Simulation summary

Q: What does rev-vdW-DF2 on r²SCAN+rVV10 geometries give for the reaction In-O + H2 → In-H + H-O of one molecule with one In-O bond in amorphous InGaZnO4 (lowest found in a search over such bonds) (remark: barely checked against measurements; a learned potential made the glass; probably about 0.2 eV too low, to judge by coupled cluster on molecules; the search is unsure in glasses with a metal; reducing the cations instead may be far more favourable; includes a lasting rearrangement of the glass)?
A: The transition-state energy (relative to the free gas and the empty glass) is 0.67 eV.

Task: estimate the transition-state theory on RPBE//r²SCAN+rVV10 result for the reaction O-La(iPrCp)2* + H2O + H2O → O-La(iPrCp)(OH)* + iPrCpH + H2O (co-reactant's ligand exchange; following O-H* + La(iPrCp)3 → O-La(iPrCp)2* + iPrCpH; the grafted La is bonded to two O and two OH of the surface) on hydroxylated α-cristobalite SiO2(101) (single silanols, 4.9 OH/nm²) (1.63 nm² supercell) (remark: r2SCAN+rVV10 missed its lab check on barriers; a higher saddle may lie on the way).
Answer: log10 of the rate constant of crossing the barrier in s⁻¹ (from the adsorbed state, 100 °C) -2.2, log10 of the rate constant of crossing the barrier in s⁻¹ (from the adsorbed state, 200 °C) 1.0, log10 of the rate constant of crossing the barrier in s⁻¹ (from the adsorbed state, 300 °C) 3.1 and log10 of the rate constant of crossing the barrier in s⁻¹ (from the adsorbed state, 400 °C) 4.6

Task: estimate the r²SCAN ΔSCF on r²SCAN+rVV10 geometries result for a C atom (in C3H5O2; bonded to 2 O and C) of reacted EtCOOH (split into C3H5O2 (on Hf) and H (on O)) on bare monoclinic HfO2(-111) (coverage 0.76 per nm²) (remark: not checked against measurements; other products may be lower).
Answer: initial-state part of the C 1s shift (relative to C bonded to 2 O and C in gaseous EtCOOH) 0.78 eV

Q: What does HSE06 on r²SCAN+rVV10 geometries give for polar orthorhombic Hf0.5Zr0.5O2 (space group Pca2_1) with 9.38% of the cations replaced by Y and 9.38% by V (cell relaxed to zero stress, single Hf13Zr13Y3V3O64 SQS, all units switched together through Pbcm, oxygen penetrating the cation planes) (remark: not checked against measurements; the polar phase is strongly distorted)?
A: The switching barrier is 150.2 meV per formula unit.

Task: estimate the HSE06 on r²SCAN geometries result for an O atom (bonded to 3 In and 1 Zn; 2.37 Å from the defect) at an O vacancy with one H 4.6 Å away (charge -1; as H on metal; the missing O was bonded to 3 In and 1 Zn; the metals nearest to the vacant site are In at 1.7 Å, In at 2.3 Å, In at 2.5 Å, In at 2.5 Å and Zn at 3.5 Å) in amorphous InZnO_x (In/Zn = 1/1) (remark: such values missed their lab check; a learned potential made the glass; it may ionize in a larger cell; metals trap two of the electrons, and in HSE06 such forms are almost never as stable as charge +1).
Answer: quadrupole coupling C_Q of ¹⁷O -2.81 MHz

Task: estimate the r²SCAN+rVV10 result for a C atom (in C4H9S; bonded to 2 H and 2 C; 2.7 Å above the adsorbate-free surface's top heavy atom) of reacted BuSH (split into C4H9S (on Zr) and H (on O)) on pristine (-111) facet of m-ZrO2 (adsorbed at a surface density of 0.75 × 10¹⁴ per cm²) (remark: other products may be lower).
Answer: shortest bond length C-H 1.09 Å, longest bond length C-H 1.10 Å and bond length C-C 1.52 Å

Q: What does r²SCAN with a full core hole give for a random O atom in amorphous mixed oxide of indium, gallium and zinc in the atomic proportions 3:2:1 (no defects introduced) (remark: such values missed their lab check; a learned potential made the glass)?
A: The centroid of the O K-edge absorption (over 528 to 548 eV, with 1 eV broadening, calibrated to ZnO's measured peak, mean over 64 sites) is 538.50 eV, the centroid of the O K-edge absorption (over 528 to 548 eV, with 1 eV broadening, calibrated to ZnO's measured peak, lowest of 64 sites) is 537.93 eV, the centroid of the O K-edge absorption (over 528 to 548 eV, with 1 eV broadening, calibrated to ZnO's measured peak, highest of 64 sites) is 539.02 eV, the scatter (1σ) of the centroid of the O K-edge absorption (over 64 sites) is 0.24 eV, the centroid of the O K-edge absorption (over 528 to 548 eV, with 1 eV broadening, calibrated to ZnO's measured peak, mean over the 16 sites where it's bonded to 2 In and 1 Ga) is 538.35 eV and the centroid of the O K-edge absorption (over 528 to 548 eV, with 1 eV broadening, calibrated to ZnO's measured peak, mean over the 6 sites where it's bonded to 2 In and 2 Ga) is 538.50 eV.

Q: What does rev-vdW-DF2 give for subsurface interstitial O under the N-terminated ε-TaN(10-11) surface (energetically most favourable site 2.15–4.3 Å into the slab, at 1.2 O atoms per square nanometre)?
A: The largest displacement of a host atom is 0.11 Å and the strain energy of the host lattice is 0.49 eV.

Task: estimate the G0W0@ωB97X-D3(BJ)//ωB97X-D3(BJ) result for gaseous HfH(NMe2) (name: (dimethylamido)hydridohafnium) (remark: not checked against measurements; the spin-orbit correction may lower a closed shell slightly too much).
Answer: binding energy of occupied level 7 (counted from the highest, with levels of like energy grouped) 15.5 eV, binding energy of occupied level 8 (counted from the highest, with levels of like energy grouped) 16.0 eV, binding energy of occupied level 9 (counted from the highest, with levels of like energy grouped) 20.3 eV, binding energy of occupied level 10 (counted from the highest, with levels of like energy grouped) 23.3 eV and binding energy of occupied level 11 (counted from the highest, with levels of like energy grouped) 27.6 eV

Task: estimate the ωB97X-D3(BJ) result for gaseous Hf(NH2)2F2.
Answer: dipole moment 2.69 D

Task: estimate the HSE06 result for a regular Si-Si bond with added H and OH near the interface of SiO2 on Si0.5Ge0.5(001) strained to Si (1.6 Å from interface 1 on the Si0.5Ge0.5 side) (remark: one site in one model; its depth differs with its charge).
Answer: net spin moment (charge state 0) 0.00 μB

Task: estimate the TASK on r²SCAN geometries result for silicon-doped GaAlAs2 (P-4m2) containing 6.8×10²⁰ cm⁻³ of substitutional Si_Al (6.25% of that sublattice) (non-SOC calculation, ordered alloy host at its undoped r2SCAN lattice constants, periodic neutral impurity array) (remark: not checked against measurements).
Answer: energy of the conduction valley at Γ relative to the band edge (undoped host) 0.160 eV, change on doping in the energy of the conduction valley at Γ relative to the band edge 0.002 eV, energy of the conduction valley at 0.94 of the way from Γ to M relative to the band edge (undoped host) 0.352 eV and change on doping in the energy of the conduction valley at 0.94 of the way from Γ to M relative to the band edge -0.002 eV